HCOOH* dissociation to CHOH* + O* on Cl/Mo(110) with 5.3 Cl atoms/nm², slab cell with a surface area of 1.12 nm²
functional: harmonic transition-state theory on rev-vdW-DF2
remark: this method missed its lab check on clean surfaces' barriers; the barrier may be too high, as the path starts above the reactants' lowest state; the layer rearranges into a higher form than its reference, and a lower one may exist
log₁₀(k_−1/s⁻¹), reverse step, per site with θ = 1 for each reacting adsorbate, T = 300 °C: 0.5

elementary step N2H4* + F* → NH2NH* + HF* on Ru(0001)
functional: harmonic transition-state theory on optB88-vdW//rev-vdW-DF2
remark: the same calculation in rev-vdW-DF2 missed its lab check on barriers; a lower minimum than the products' lies just after the saddle
log₁₀(k_−1/s⁻¹), reverse step, per site with θ = 1 for each reacting adsorbate, T = 300 °C: 9.7

reaction SiH4* → SiH3* + H* on Si-terminated tetragonal MoSi2(112) precovered with 4.0 N(CH3)2 per nm², slab cell with a surface area of 1.24 nm²
functional: harmonic transition-state theory on RPBE//rev-vdW-DF2
remark: an adsorbed state may be short-lived; the saddle has no imaginary mode on a rigid slab
log₁₀(k_−1/s⁻¹), reverse step, per site with θ = 1 for each reacting adsorbate, T = 300 °C: 0.3

the reaction SiFI2* → SiI2* + F* on Si-terminated C49-TiSi2(021) (axes a < c < b)
functional: harmonic transition-state theory on optB88-vdW//rev-vdW-DF2
remark: the same calculation in rev-vdW-DF2 missed its lab check on barriers; an adsorbate has partly split; the surface itself rearranges; only an estimate, as no saddle converged
log₁₀(k_−1/s⁻¹), reverse step, per site with θ = 1 for each reacting adsorbate, T = 300 °C: 6.0